Simulation summary

We ran LAK on r2SCAN geometries on a Zn atom (bonded to 4 O; 3.99 Å from the defect) at interstitial H (charge -1; as a hydroxyl; nearest metals Zn at 2.4 Å, Ga at 2.4 Å, Zn at 2.5 Å, In at 2.7 Å and In at 2.8 Å) in amorphous InGaZnO4 (remark: such values missed their lab check; a learned potential made the glass; metals trap two of the electrons, and in HSE06 such forms are almost never as stable as charge +1) and found that its C_Q(⁶⁷Zn) is 11.9 MHz.

We ran transition-state theory on rev-vdW-DF2//r2SCAN+rVV10 on the reaction O-H* + (O)2Zr(C5H5)(NMe2)* → (O)3Zr(C5H5)* + HNMe2 (later ligand exchange; following O-H* + ZrCp(NMe2)3 → O-Zr(C5H5)(NMe2)2* + HNMe2 and then O-H* + O-Zr(C5H5)(NMe2)2* → (O)2Zr(C5H5)(NMe2)* + HNMe2; the grafted Zr is bonded to three O of the surface) on hydroxylated monoclinic-phase ZrO₂ (-111), bridging OH site density 4.5 per nm² (1.33 nm² cell) (remark: r2SCAN+rVV10 missed its lab check on barriers; the products lie above the transition state) and found that its log10(k/s⁻¹) at 100 °C is 0.3, its log10(k/s⁻¹) at 200 °C is 2.9, its log10(k/s⁻¹) at 300 °C is 4.7 and its log10(k/s⁻¹) at 400 °C is 5.9.

When the reaction SiH2Cl2 → SiH2Cl* + Cl* (dissociative adsorption) on Ru(0001) clean surface (1.01 nm² cell) is calculated with rev-vdW-DF2//r2SCAN+rVV10 (remark: not checked against measurements; other bonds change too), the energy of the product relative to the separated reactants is -3.47 eV.

When an O atom (bonded to 3 Al at 1.74 to 1.90 Å; 2.5 Å from the defect's centre; 5.1 Å into the amorphous Al2O3 from the interface) at an O vacancy (charge 0; 5.1 Å into the amorphous Al2O3 from the interface) in a stack of a-Al₂O₃/a-InGaZnO₄ stack is calculated with r2SCAN ΔSCF on HSE06 geometries (remark: atoms' shifts narrowly missed their lab check; one small model of the interface), the O 1s CLS vs. the same atom with the defect absent is 0.06 eV.

We ran r2SCAN+rVV10 on a parallel bilayer of MoS2 in AbA BcB stacking (under a vertical pressure of 2 GPa, sites lettered from the bottom, anions in capitals) (remark: not checked against measurements) and found that its spacing of the atomic planes bounding the van der Waals gap is 2.903 Å, its ΔV (top vacuum − bottom vacuum) is -82.6 mV, its rigid-layer shear mode frequency is 27.8 cm⁻¹, its interlayer breathing mode frequency in the rigid-layer approximation is 48.6 cm⁻¹, its valence band splitting at the K point (top two bands) is 90 meV and its interlayer electrostatic potential difference (top minus bottom, averaged over each layer's atoms) is -80.2 mV.

When the (F_N + V_Ga) complex in hexagonal gallium(III) nitride (charge +2, spin 3/2, about Cs symmetry, nucleus: N with 4 Ga at 1.94 to 1.96 Å, 2.98 Å from the atom with the most spin, mean of 2 alike) is calculated with PBEsol on HSE06 geometries (remark: a state with opposed spins is lower; the ground state is unsure), the ¹⁴N isotropic hyperfine coupling constant is 1.32 MHz, the axial part b of the ¹⁴N hyperfine interaction (A∥ = a_iso + 2b) is 1.13 MHz, the CQ(¹⁴N) is 0.25 MHz and the site spin magnetisation (Voronoi-cell integration) is 0.069 electrons.

When the gas-phase dissociation TiF4(OMe2) → TiF3(OMe2) + F is calculated with B2GP-PLYP-D3(BJ)//ωB97X-D3(BJ) (remark: not checked against measurements), the D_0 is 5.41 eV.

We ran RPBE + transition-state theory with r2SCAN vibrations on V_Ni in trinickel silicide [Pm-3m] (remark: the same calculation in r2SCAN missed its lab check on diffusion in compounds; uses lower magnetic states in which it wasn't relaxed) and found that its lg D of the migrating defect, D in cm² s⁻¹, 300 °C is -9.7.

We ran BEEF-vdW on rescaled rev-vdW-DF2 geometries on In-substituted C54-TiSi₂(111) (Si-terminated, one Si → In, site depth 4.4 Å) (axes a < b < c) (remark: the same calculation in rev-vdW-DF2 missed its lab check on pure metals; the clean surface is partly reconstructed) and found that its ΔE for host + InH₃(g) → host with In in place of one Si + 3/2 H₂(g) + Si(s) is -0.14 eV.

When the gas-phase dissociation PH2(tBu) → PH(tBu) + H is calculated with ωB97M-V//ωB97X-D3(BJ) (remark: not checked against measurements), the D_0 is 3.48 eV.

When the gas-phase reaction MoF6 + Si(NH2)(OSiH3)3 → Mo(NH2)F5 + SiF(OSiH3)3 (second reactant: a molecular model of an amino group on oxide; surface modeled: silicon oxynitride) is calculated with CCSD(T)//ωB97X-D3(BJ) (remark: not checked against measurements), the enthalpy of reaction at 298 K is -75.0 kJ/mol.

When the gas-phase dissociative ionization e⁻ + TiCp2Me → TiCpMe + Cp⁺ + 2 e⁻ is calculated with ωB97M-V//ωB97X-D3(BJ) (remark: not checked against measurements), the reaction threshold energy from thermochemistry at 0 K is 12.22 eV.

We ran r2SCAN+rVV10 on SiCl₄ on unpassivated TiN(100) (coverage 0.86 per nm², intact) (remark: at best metastable, as a reacted form is lower in r2SCAN+rVV10) and found that its length of the shortest adsorbate-to-surface Cl-Ti bond is 2.60 Å, its length of the shortest adsorbate-to-surface Si-N bond is 1.71 Å and its largest Δd(Si-Cl) on adsorption is 0.201 Å.

When aqueous-phase silicon–nitrogen bond scission by two HF in silicon nitride modeled as the Si(NHSiH₃)₃-NH₂ cluster (3 further explicit waters, etchant at 1 mol/L, its parts already together, associative path) is calculated with ωB97M-V/C-PCM//B3LYP-D4 (remark: this method missed its lab check), the Gibbs free energy of association of the separated reactants into the reactant complex at 25 °C is -10.0 kJ/mol, the Gibbs free energy change at 25 °C from the separated reactants to transition state 1 (Si-F bond-forming step) is 28.1 kJ/mol, the ΔG of the adduct intermediate with respect to the separate reactants at 25 °C is -28.1 kJ/mol, the Gibbs free energy of TS2 (Si–N bond cleavage) relative to the separated reactants at 25 °C is -16.0 kJ/mol and the G_rel of the product complex (25 °C, reference: infinitely separated reactants) is -87.3 kJ/mol.

We ran rev-vdW-DF2//r2SCAN+rVV10 on the reaction 1/2 Cl2(g) → Cl(surface) on Cl-covered Ni(111) at a coverage of 9.6 Cl atoms/nm², starting from the clean surface (0.62 nm² cell) (remark: r2SCAN+rVV10 missed its lab check) and found that its cumulative average reaction energy up to this coverage, starting from zero is -1.64 eV and its average reaction energy from 6.4 per nm² to this coverage is -0.55 eV.

When the gas-phase reaction Rh(hfac)(chd) → Rh(chd) + hfac (chd: 1,3-cyclohexadiene, hfac: hexafluoroacetylacetonato) is calculated with PBE0-D3(BJ), the Rh-O bond length to the leaving ligand in the reactant is 2.050 Å, the cumulative Wiberg-Mayer bond order of the leaving ligand to the remaining fragment is 0.65, the net Bader charge on the leaving group in the reactant is -0.72 e and the vertical electronic dissociation energy (unrelaxed fragments) is 535 kJ/mol.